DFT results

Q: What does a mean-field microkinetic model on RPBE//rev-vdW-DF2 (worse than guessing on published processes) give for thermal ABC-type ALD of Al₃Ti (A = TiI₄, B = AlI₃, C = H₂) on Al-terminated Al₃Ti(110) (doses: 10 Pa for 2 s then 100 Pa for 10 s then 100 Pa for 10 s, with 5 s purges) (remark: this model missed its lab check; no growth of Al3Ti; that may be false, as this functional puts deposition too far uphill; not yet steady)?
A: The net GPC (Al, 100 °C) is -0.014 atoms/nm² and the net GPC (Ti, 100 °C) is 0.00 atoms/nm².

Task: estimate the r2SCAN ΔSCF on r2SCAN+rVV10 geometries result for an O atom (in C8H10ORu; bonded to C, and to Ru of the surface) of reacted RuCpEt(CO)2 (split into C8H10ORu (on Ru) and CO (on Ru)) on clean (0001) surface of ruthenium (adsorbate coverage of 0.99 per nm²) (remark: its lab check passed, but had no case like this; other products may be lower).
Answer: O 1s binding energy (referenced to the Fermi level, calibrated to one measured line) 531.37 eV